First-principles data

Within harmonic transition-state theory on optB88-vdW//rev-vdW-DF2, detachment of the C(CH₂CH₂)CHCHCHCHCH ring from Ru(cyclo[C(CH₂CH₂)CHCHCHCHCH])(CH₂CHCHCH₂)* on Ru(101̄5), with the ring and Ru(CH₂CHCHCH₂) both remaining adsorbed (remark: the same calculation in rev-vdW-DF2 missed its lab check on barriers; the barrier may be too low, as DFT didn't follow the whole path) is found to have a lg(k_rev/s⁻¹) at 300 °C, site-normalised, unit coverages of 5.7. a (101̄0)-cut slab of B4 (wurtzite, P63mc) ZnO with 6 cationic layers and vacuum on both sides (2×1 cell, with 1 H2O taken up on each face per 34 Å² cell) was studied in r²SCAN+rVV10 (remark: not checked against measurements), where its distance between cation planes 1 and 2, counting inward from the surface (average of top and bottom faces) equals 2.774 angstrom, its distance between cation planes 2 and 3, counting inward from the surface (average of top and bottom faces) equals 2.793 angstrom and its distance between cation planes 3 and 4, counting inward from the surface (average of top and bottom faces) equals 2.796 angstrom. InGaZnO₄ (R3m) doped with silicon to 7.7×10²⁰ atoms/cm³ (6.25% of the zinc sites) (crystal with Ga and Zn in separate layers, periodic array of neutral dopants, at the undoped r2SCAN lattice, site symmetry m, no spin-orbit coupling) was studied in TASK on r²SCAN geometries (remark: not checked against measurements), where its dopant scattering strength for electrons 1.09 eV from the band edge at scattering vector 0.60 Å⁻¹, as rms matrix element times cell volume equals 11 eV Å³. Within HSE06 on r²SCAN geometries, a Zn atom (bonded to 4 O; 3.57 Å from the defect) at an O vacancy (charge 0; the missing O was bonded to 1 In, 2 Ga and 1 Zn; nearest metals Ga at 1.7 Å, Ga at 1.7 Å, Zn at 1.8 Å, In at 2.7 Å and Ga at 3.2 Å) in amorphous In-Ga-Zn oxide (In:Ga:Zn = 1:3:6) (remark: such values missed their lab check; a learned potential made the glass) is found to have a ⁶⁷Zn quadrupolar coupling constant C_Q of 42.7 MHz. the gas-phase dissociation Si(nBu)Cl2⁻ → SiCl2 + nBu⁻ was studied in ωB97M-V//ωB97X-D3(BJ) (remark: not checked against measurements), where its 0 K dissociation energy equals 4.15 eV. Within r²SCAN+rVV10, single Zr adatom on a free-standing pristine 1T-ZrS₂ monolayer (remark: not checked against measurements) is found to have a permeation barrier across the sheet, referenced to the landing site of 2.58 eV. the gas-phase reaction AlH2(CH2CHCH2) → AlH + CH3CHCH2 was studied in r²SCAN-D4//PBE0-D3(BJ) (remark: the same calculation in ωB97M-V missed its lab check on main-group barriers; the saddle lies below the separated products), where its activation enthalpy ΔH‡ at 298 K, one step equals 110.4 kJ mol⁻¹. interstitial H near the interface of SiO₂ on the polar faces of 4H-SiC (4.7 Å into the 4H-SiC from interface 2, the C face, (000-1), of 4H-SiC against SiO2, bonded to 1 C + 1 Si at charge +1, bonded to 3 Si at charge -1) was studied in TASK (remark: one site in one model; a metastable level in HSE06; the same calculation in HSE06 missed its lab check), where its thermodynamic transition level ε(+1/0) relative to the 4H-SiC valence band maximum equals 2.21 eV and its thermodynamic transition level ε(0/-1) relative to the 4H-SiC valence band maximum equals 0.77 eV. A C atom (bonded to 3 H and C) of intact adsorbed EtOH on bare α-Al2O3(0001) (coverage 0.73 per nm²) was studied in r²SCAN on r²SCAN+rVV10 geometries, where its net Bader charge of the carbon atom in the ground state equals -0.01 e, its Bader charge on core-ionised C, counting the hole's positive charge equals -1.13 e and its number of electrons gained by the adsorbate on core-hole formation from Bader analysis, which overestimates the charge transfer equals 0.08. The carbon-silicon pair (C(O)–Si(Zr)) in monoclinic ZrO₂ (P2₁/c) (charge +2, on the O site with 3 Zr at 2.05 to 2.16 Å, atom: C with 2 O at 1.43 to 1.47 Å, 1 Si at 1.85 Å and 1 Zr at 2.44 Å, part of the defect) was studied in PBEsol ΔSCF on r²SCAN geometries (remark: such values missed their lab check; less sure, as charge may have moved towards the hole), where its C 1s core-level binding energy shift relative to interstitial C in charge state +4 equals -5.82 eV. Within PBE0-D3(BJ)//ωB97X-D3(BJ), the gas-phase dissociative ionization e⁻ + 2-C4F6 → CF3CCCF2⁺ + F + 2 e⁻ (parent molecule: hexafluoro-2-butyne) is found to have a reaction threshold energy from thermochemistry at 0 K of 13.36 eV. An O atom (bonded to 3 In and 1 Zn at 1.97 to 2.20 Å) in amorphous In-Ga-Zn-O (In:Ga:Zn = 10:1:1) (defect-free, quenched sample 2) was studied in LAK on r²SCAN geometries (remark: such values missed their lab check; a learned potential made the glass), where its ¹⁷O QCC (C_Q) equals 1.42 MHz. Within r2SCAN, an O atom (bonded to 3 In and 1 Zn at 2.01 to 2.27 Å) in amorphous In-Zn mixed oxide with a molar In-to-Zn ratio of 1:1 (defect-free, quenched sample 1) (remark: such values missed their lab check; a learned potential made the glass) is found to have a ¹⁷O QCC (C_Q) of 0.95 MHz and an EFG asymmetry parameter η of 0.41. the asymmetric 61.9° grain boundary (1 -5 5)/(-7 -1 1) (Σ17) in L12 Ni3Si was studied in PBEsol (remark: not checked against measurements), where its interfacial energy of the grain boundary equals 1.11 J m⁻². the reaction Rh(hfac)* → Rh(CF3C(O)CC(CF3)O)* + H* on Rh(211) (hfac: hexafluoroacetylacetonate) was studied in harmonic transition-state theory on optB88-vdW//rev-vdW-DF2 (remark: the same calculation in rev-vdW-DF2 missed its lab check on barriers), where its log10 k_f(200 °C) in s⁻¹ equals 2.3, its log10 k_f(300 °C) in s⁻¹ equals 4.2, its log10 k_f(400 °C) in s⁻¹ equals 5.5 and its lg(k_rev/s⁻¹) at 300 °C, site-normalised, unit coverages equals 3.2. the first transition state in the aqueous cleavage of the Ge-N bond of Ge(OH)3-NH2 (a cluster model of the oxidised surface of a nitride of Ge) by H3PO4 (3 further explicit waters, etchant at 1 mol/L, associative path; at this point: Ge-O forms) was studied in ωB97M-V/SMD//B3LYP-D4, where its WBI of the Ge–N bond to the leaving group equals 0.60, its IAO-derived charge of the germanium center equals 1.75 e, its IAO-derived partial atomic charge on the N being displaced equals -0.74 e and its bond order (Wiberg) of the nascent Ge–O bond equals 0.06. Within r²SCAN+rVV10, an unsupported 6-cation-layer (001) slab cleaved from ferroelectric o-HfO₂ (Pca21) (polar axis c, at -3% biaxial strain, with 1 × (OH⁻ added on the positive face and H⁺ added on the negative face) per 25 Å² cell) (remark: not checked against measurements) is found to have an average bond length d_avg of O coordinated to 2 metal atoms at the surface with positive polarization charge of 1.98 angstrom, a mean net Bader charge of O coordinated to 2 metal atoms at the positive polar face of -1.28 e, an average bond length d_avg of O coordinated to 4 metal atoms at the surface with positive polarization charge of 2.17 angstrom, a mean net Bader charge of O coordinated to 4 metal atoms at the positive polar face of -1.34 e, a mean length of the bonds from OH to its 2 coordinating metal ions at the positive polar termination of 2.19 angstrom and an avg. Bader partial charge of OH (bound to 2 cations, positive polar surface) of -0.69 e. FE BaTiO₃ (tetragonal, P4mm, (001) orientation) contacted on both sides by TiC(001) electrodes shorted together (16 cation planes thick, ending in TiO2 below and BaO above, rock-salt TiC strained to fit the film, abrupt single-domain model, polarized away from the top interface) was studied in HSE06 band edges on the r²SCAN+rVV10 line-up (remark: this method missed its lab check; the electrode is strained by up to 8.2%; sensitive to the k-mesh; carriers spilled into the film in r2SCAN+rVV10, so barriers and fields reflect a pinned band edge, not the interface), where its conduction-band offset from the electrode Fermi level (P away from the interface) equals 0.24 eV, its electron barrier height for polarization directed toward the interface equals 0.26 eV, its hole injection barrier at the electrode from which the polarization points away equals 3.09 eV and its hole Schottky barrier height with polarization pointing toward the interface equals 3.07 eV. The boron-hydrogen pair (B(Si)–Hᵢ) in α-quartz SiO₂ (P3₂21) (charge -1, spin 1/2, about C1 symmetry, nucleus: O with 2 Si at 1.61 Å, 2.43 Å from the atom with the most spin) was studied in PBEsol on HSE06 geometries (remark: this charge is never the stable one), where its isotropic hyperfine parameter a for ¹⁷O equals -12.7 MHz, its ¹⁷O anisotropic hfi parameter (A∥ − a)/2 equals -3.74 MHz, its ¹⁷O quadrupolar coupling constant C_Q equals -5.17 MHz and its Voronoi atomic spin population ρ equals 0.022 electrons. wurtzite Ga0.75Sc0.25N with O on 12.5% of the anion sites and compensating vacancies on 4.17% of the cation sites (stress-free, one quasi-random Ga34Sc12N42O6 cell, uniform polarization reversal through the layered hexagonal structure) was studied in r2SCAN, where its P_s = ΔP/2 along the c axis equals 109.5 μC/cm². an M-phase (P21/c) Hf₀.₅Zr₀.₅O₂ (001) film with 6 layers of metal ions and vacuum on both sides (Hf and Zr in alternate planes, with 2 HCl taken up on each face per 27 Å² cell) was studied in HSE06 on r²SCAN+rVV10 geometries (remark: not checked against measurements; sensitive to the arrangement of H; the k-mesh can miss a band edge), where its ionization energy of the surface with the higher vacuum level equals 8.76 eV, its ionisation energy on the lower-vacuum-level side equals 8.59 eV, its E_EA on the high-vacuum-level side of the film equals 4.31 eV, its electron affinity χ at the face with the lower vacuum level equals 4.14 eV and its calculated energy band gap (counting any surface states) equals 4.45 eV. Within r²SCAN+rVV10, wz-Al₀.₇₅Sc₀.₂₅N with a cation-site Ga concentration of 16.7% (stress-free, one quasi-random Al28Sc12Ga8N48 cell, lowest unconstrained path found for polarization reversal in 48 formula units) (remark: not checked against measurements) is found to have a switching barrier E_b of 79.9 meV per formula unit. interstitial fluorine in low-density amorphous InGaZnO₄ (5.53 g/cm³) (at a site where it rests at charge -1 as a fluoride ion, with F bonded to Zn at 2.13 Å, In at 2.16 Å, In at 2.38 Å, Fermi level at the conduction band minimum, against ½F2) was studied in HISS (remark: a learned potential made the glass; not checked against measurements; one site in one model), where its formation energy in charge state -1 equals -3.77 eV. Within RPBE//rev-vdW-DF2, the (100) cubic AlRh surface (Pm3̄m) (outer planes as cut: Rh/Al/Rh/Al at depths of 0.0/1.5/3.0/4.5 Å) (remark: not checked against measurements) is found to have an E_surf (at mid-range chemical potentials) of 2.54 J m⁻².